{"compound": "Mo2CrIr5", "space_group": "Amm2", "method": "r²SCAN", "sizes of spin moments (with spin-orbit coupling, Cr) [μB]": 2.18}
{"compound": "ZnRb3H5", "space_group": "No. 140", "method": "r²SCAN", "hole mass (in the ab plane) [m_e]": 1.4, "hole mass (along c) [m_e]": 0.99}
{"compound": "Au2KSbS4", "space_group": "No. 23", "method": "r2SCAN+rVV10", "electron effective mass [m_e]": 1.10}
{"compound": "K5TlCO3Se3", "space_group": "No. 2", "method": "r²SCAN", "nearest neighbours (C–O) [Å]": 1.29, "nearest neighbours (Tl–Se) [Å]": 2.61, "nearest neighbours (K–O) [Å]": 2.70}
{"compound": "Al2Ga2Fe2Ba3O12", "space_group": "No. 4", "method": "r2SCAN+U", "energy above hull [meV/atom]": 32, "density [g/cm³]": 4.59}
{"compound": "GaRu2CoSc4", "space_group": "No. 166", "system": "99Ru Mössbauer spectrum", "method": "r²SCAN", "isomer shift against Ru metal (Ru) [mm/s]": 0.05, "quadrupole coupling (Ru) [mm/s]": -0.08, "field gradient Vzz (Ru) [×10²¹ V/m²]": -0.99, "field gradient's asymmetry (Ru)": 0.36}
{"compound": "PtC8H12S4", "space_group": "P-1", "method": "r2SCAN+rVV10", "electron mass (at 13° from [1−1−1]) [m_e]": 1.4, "electron mass (at 4° from [1−11]) [m_e]": 2.8, "electron mass (at 10° from [11−1]) [m_e]": 10}
{"compound": "Pd3Sr2Sb3", "space_group": "No. 71", "method": "r2SCAN+rVV10", "states at Fermi level with spin-orbit coupling [per eV per atom]": 0.28}
{"compound": "Pd2SnGe", "space_group": "P21/c", "method": "r²SCAN", "nearest neighbours (Pd–Ge) [Å]": 2.51, "nearest neighbours (Pd–Sn) [Å]": 2.67}
{"compound": "ZnCdMg30O32", "space_group": "No. 123", "method": "r²SCAN", "elastic constant (C11) [GPa]": 302, "elastic constant (C12) [GPa]": 99.1, "elastic constant (C13) [GPa]": 98.9, "elastic constant (C33) [GPa]": 301, "elastic constant (C44) [GPa]": 147, "elastic constant (C66) [GPa]": 148}
{"compound": "AuNi2Se3", "space_group": "No. 164", "method": "r²SCAN", "shear modulus [GPa]": 24.3, "Young's modulus [GPa]": 66.1, "Poisson ratio": 0.36, "density [g/cm³]": 8.51, "hydrostatic bulk modulus [GPa]": 77.3, "universal anisotropy index": 1.9}
{"compound": "Sn7Ti3O20", "space_group": "No. 65", "method": "r2SCAN shifted to the HSE06 gap", "onset of direct absorption at 1 per μm [eV]": 4.51, "calculated onset above band gap [eV]": 0.80, "onset of direct absorption at 10 per μm [eV]": 5.12, "direct absorption at 589 nm [per μm]": 0.00, "efficiency of an ideal solar cell 0.5 μm thick by direct absorption [%]": 0.0}
{"compound": "Sn4Pd2Rh", "space_group": "No. 166", "method": "r²SCAN", "volume [Å³/atom]": 20.9}
{"compound": "YTmRb2Te4", "space_group": "No. 10", "method": "r2SCAN+rVV10", "mean Bader basin volume (Rb) [Å³]": 29.5, "mean Bader basin volume (Tm) [Å³]": 16.8, "mean Bader basin volume (Y) [Å³]": 16.6, "mean Bader basin volume (Te) [Å³]": 49.5}
{"compound": "ZrTlS2Cl", "space_group": "No. 11", "method": "r2SCAN+rVV10 shifted to the HSE06 gap", "refractive index at long wavelengths": 2.58, "electronic permittivity": 6.68, "refractive index at 589 nm": 2.89, "birefringence at long wavelengths": 0.258, "birefringence at 589 nm": 0.450, "onset of direct absorption at 1 per μm [eV]": 2.25}
{"compound": "Sr2LaCoMnO7", "space_group": "Cm", "method": "r2SCAN+U", "nearest neighbours (Mn–O) [Å]": 1.89, "nearest neighbours (Co–O) [Å]": 1.92, "nearest neighbours (La–O) [Å]": 2.42, "nearest neighbours (Sr–O) [Å]": 2.46}